First-principles data

Calculations on a vacancy of C next to a vacancy of C in 4H-SiC in P63mc (on the hexagonal site of C and the quasi-cubic site of C, net spin 1 μB at charge +3 and 0 μB at charge +2) with r²SCAN (remark: the pair isn't bound at some charges; one vibration describes it poorly; such values missed their lab check) yield a Huang–Rhys factor for lattice relaxation after the charge-state change +2 → +3, evaluated in charge state +3 of 23, an effective phonon frequency ħΩ for charge state +3 in the +3/+2 configuration coordinate diagram of 23 meV, a Huang–Rhys factor for lattice relaxation after the charge-state change +3 → +2, evaluated in charge state +2 of 12 and an effective phonon frequency ħΩ for charge state +2 in the +3/+2 configuration coordinate diagram of 41 meV.
Calculations on a N interstitial defect in monoclinic hafnium oxide in #14 (spin state with total moment 0 μB for defect charge -1 and 1 μB for defect charge -2) with HSE06 (remark: one charge is never the lowest (negative U); one vibration describes it poorly; from an extrapolated curve; such values missed their lab check) yield a Huang–Rhys factor for lattice relaxation after the charge-state change -1 → -2, evaluated in charge state -2 of 110.
Calculations on a Rh atom occupying a Si lattice site in β-silicon nitride (μ_tot(q = -2) = 1 μB, μ_tot(q = -3) = 0 μB, q = -2 in a metastable atomic configuration) with r²SCAN (remark: one charge is never the lowest (negative U); the spin is unsure; a lower electronic state was found; one vibration describes it poorly; such values missed their lab check) yield a Huang–Rhys factor for lattice relaxation after the charge-state change -3 → -2, evaluated in charge state -2 of 45, an effective phonon frequency ħΩ for charge state -2 in the -2/-3 configuration coordinate diagram of 34 meV, a Huang–Rhys factor for lattice relaxation after the charge-state change -2 → -3, evaluated in charge state -3 of 27 and an effective phonon frequency ħΩ for charge state -3 in the -2/-3 configuration coordinate diagram of 42 meV.
Calculations on a C interstitial defect in alpha-quartz silica (spin state with total moment 0 μB for defect charge 0 and 1 μB for defect charge -1) with HISS (remark: one vibration describes it poorly; such values missed their lab check) yield a Huang–Rhys factor for lattice relaxation after the charge-state change -1 → 0, evaluated in charge state 0 of 87, an effective phonon frequency ħΩ for charge state 0 in the 0/-1 configuration coordinate diagram of 24 meV, a Huang–Rhys factor for lattice relaxation after the charge-state change 0 → -1, evaluated in charge state -1 of 42, an effective phonon frequency ħΩ for charge state -1 in the 0/-1 configuration coordinate diagram of 36 meV, a photoluminescence linewidth at 0 K for recombination of a conduction-band electron with the defect in charge state 0 of 0.55 eV and a full width at half maximum of the emission band at 0 K for hole capture at charge -1 of 0.63 eV.
Calculations on a Co interstitial defect in α-alumina in #167 (spin state with total moment 0 μB for defect charge -1 and 1 μB for defect charge -2) with HSE06 (remark: a lower electronic state was found; one vibration describes it poorly; such values missed their lab check) yield a Huang–Rhys factor for lattice relaxation after the charge-state change -2 → -1, evaluated in charge state -1 of 83, an effective phonon frequency ħΩ for charge state -1 in the -1/-2 configuration coordinate diagram of 36 meV and an effective phonon frequency ħΩ for charge state -2 in the -1/-2 configuration coordinate diagram of 40 meV.
Calculations on a Zr monovacancy in monoclinic zirconia (spin state with total moment 0 μB for defect charge 0 and 1 μB for defect charge -1) with HSE06 (remark: a lower electronic state was found; one vibration describes it poorly; such values missed their lab check) yield a Huang–Rhys factor for lattice relaxation after the charge-state change -1 → 0, evaluated in charge state 0 of 33, an effective phonon frequency ħΩ for charge state 0 in the 0/-1 configuration coordinate diagram of 69 meV and an effective phonon frequency ħΩ for charge state -1 in the 0/-1 configuration coordinate diagram of 31 meV.
With DD-r²SCAN, we obtain for the Ge self-interstitial in diamond-cubic germanium in #227 (spin state with total moment 0 μB for defect charge +2 and 1 μB for defect charge +1) (remark: one charge is never the lowest (negative U); one vibration describes it poorly; from an extrapolated curve; such values missed their lab check) a Huang–Rhys factor for lattice relaxation after the charge-state change +2 → +1, evaluated in charge state +1 of 40.
With r²SCAN, we obtain for a substitutional Pd atom next to a H interstitial defect in diamond cubic silicon in #227 (spin state with total moment 1 μB for defect charge 0 and 0 μB for defect charge -1) (remark: the spin is unsure; one vibration describes it poorly; such values missed their lab check) a Huang–Rhys factor for lattice relaxation after the charge-state change -1 → 0, evaluated in charge state 0 of 4.8, an effective phonon frequency ħΩ for charge state 0 in the 0/-1 configuration coordinate diagram of 29 meV, a Huang–Rhys factor for lattice relaxation after the charge-state change 0 → -1, evaluated in charge state -1 of 6.1, an effective phonon frequency ħΩ for charge state -1 in the 0/-1 configuration coordinate diagram of 23 meV and a full width at half maximum of the emission band at 0 K for hole capture at charge -1 of 0.04 eV.
With r²SCAN, we obtain for the Ge self-interstitial in zinc-blende GeSi in #216 (ordered compound, not a random alloy, M_tot(q = +1) = 1 μB, M_tot(q = 0) = 0 μB, q = +1 in a local, not global, energy minimum) (remark: one charge is never the lowest (negative U); the same atoms are lower as another defect; one vibration describes it poorly; one charge would lose its carrier to a band; from an extrapolated curve; such values missed their lab check) a Huang–Rhys factor for lattice relaxation after the charge-state change 0 → +1, evaluated in charge state +1 of 29.
Calculations on a Si monovacancy in sinoite (disilicon dinitride oxide) (μ_tot(q = -2) = 0 μB, μ_tot(q = -3) = 1 μB, q = -2 in a metastable atomic configuration) with HSE06 (remark: a lower electronic state was found; one vibration describes it poorly; such values missed their lab check) yield a Huang–Rhys factor for lattice relaxation after the charge-state change -3 → -2, evaluated in charge state -2 of 35, an effective phonon frequency ħΩ for charge state -2 in the -2/-3 configuration coordinate diagram of 54 meV, a Huang–Rhys factor for lattice relaxation after the charge-state change -2 → -3, evaluated in charge state -3 of 160 and an effective phonon frequency ħΩ for charge state -3 in the -2/-3 configuration coordinate diagram of 22 meV.
Calculations on a Hf monovacancy in hafnium silicate in #141 (spin state with total moment 0 μB for defect charge 0 and 1 μB for defect charge -1) with DD-r²SCAN (remark: a lower electronic state was found; one charge is never the lowest (negative U); one vibration describes it poorly; such values missed their lab check) yield a Huang–Rhys factor for lattice relaxation after the charge-state change -1 → 0, evaluated in charge state 0 of 33, an effective phonon frequency ħΩ for charge state 0 in the 0/-1 configuration coordinate diagram of 98 meV, a Huang–Rhys factor for lattice relaxation after the charge-state change 0 → -1, evaluated in charge state -1 of 150 and an effective phonon frequency ħΩ for charge state -1 in the 0/-1 configuration coordinate diagram of 32 meV.
Calculations on a H interstitial defect in wurtzite aluminum nitride (μ_tot(q = +1) = 0 μB, μ_tot(q = 0) = 1 μB, q = +1 in a metastable atomic configuration) with DD-r²SCAN (remark: one charge is never the lowest (negative U); one vibration describes it poorly; such values missed their lab check) yield a Huang–Rhys factor for lattice relaxation after the charge-state change 0 → +1, evaluated in charge state +1 of 17, an effective phonon frequency ħΩ for charge state +1 in the +1/0 configuration coordinate diagram of 233 meV and an effective phonon frequency ħΩ for charge state 0 in the +1/0 configuration coordinate diagram of 71 meV.
With HSE06, we obtain for a Ti interstitial defect in wurtzite gallium nitride in #186 (spin state with total moment 1 μB for defect charge +3 and 2 μB for defect charge +2) (remark: one vibration describes it poorly; such values missed their lab check) a Huang–Rhys factor for lattice relaxation after the charge-state change +2 → +3, evaluated in charge state +3 of 36, an effective phonon frequency ħΩ for charge state +3 in the +3/+2 configuration coordinate diagram of 19 meV, a Huang–Rhys factor for lattice relaxation after the charge-state change +3 → +2, evaluated in charge state +2 of 47, an effective phonon frequency ħΩ for charge state +2 in the +3/+2 configuration coordinate diagram of 20 meV and a full width at half maximum of the emission band at 0 K for hole capture at charge +2 of 0.29 eV.
Calculations on the O self-interstitial in cubic indium oxide (μ_tot(q = +2) = 0 μB, μ_tot(q = +1) = 1 μB, q = +2 in a metastable atomic configuration) with HSE06 (remark: one vibration describes it poorly; from an extrapolated curve; such values missed their lab check) yield a Huang–Rhys factor for lattice relaxation after the charge-state change +1 → +2, evaluated in charge state +2 of 35 and a Huang–Rhys factor for lattice relaxation after the charge-state change +2 → +1, evaluated in charge state +1 of 110.
Calculations on a P atom occupying an O lattice site in IGZO in #10 (ordered-cation model, O site with local environment In×3, Zn×1, mean 2.12 Å, N↑ − N↓ equivalent to 1 μB at q = +4 and 0 μB at q = +3) with r²SCAN (remark: it has rearranged away from the named sites; one charge is never the lowest (negative U); an unsure charge correction; one vibration describes it poorly; from an extrapolated curve; such values missed their lab check) yield a Huang–Rhys factor for lattice relaxation after the charge-state change +4 → +3, evaluated in charge state +3 of 38.
With HSE06, we obtain for a C atom occupying an O lattice site in β-gallium oxide in #12 (3-coordinate O site, mean O–Ga bond length 1.87 Å, spin-only moments 0 μB (charge 0) and 1 μB (charge -1)) (remark: one vibration describes it poorly; from an extrapolated curve; such values missed their lab check) a Huang–Rhys factor for lattice relaxation after the charge-state change 0 → -1, evaluated in charge state -1 of 72.